Calculated properties

bare W(110), HfCl4 adsorbed on a full inhibitor layer of phenylphosphonic acid (bound by PhPO3H2 → PC6H6O3* + ½ H2; 2.0 per nm²), 1.48 nm² cell by optB88-vdW//r2SCAN+rVV10 (remark: not checked against measurements) → adsorption energy of the intact molecule, negative when bound -1.33 eV
clean Mo(110) surface, triisobutylaluminium adsorbed on a full inhibitor layer of (dimethylamino)trimethylsilane (bound by SiMe3(NMe2) → SiC5H14N* + ½ H2; 2.0 per nm²), less one molecule per cell,, 1.54 nm² periodic slab model by optB88-vdW//r2SCAN+rVV10 (remark: not checked against measurements) → adsorption energy of the intact molecule, negative when bound -2.12 eV
bare amorphous HfO2, tricarbonyl(trimethylenemethane)ruthenium adsorbed on a full inhibitor layer of butanethiol (bound by BuSH → C4H9S* + H*; 0.8 per nm²), 1.19 nm² cell by r2SCAN+rVV10 (remark: not checked against measurements; one patch of a glass that a learned potential made) → adsorption energy of the intact molecule, negative when bound -1.16 eV
bare Co(0001), trimethoxy(propyl)silane adsorbed, 1.47 nm² cell by rev-vdW-DF2//r2SCAN+rVV10 (remark: this method missed its lab check on desorption) → adsorption energy of the intact molecule, negative when bound -1.16 eV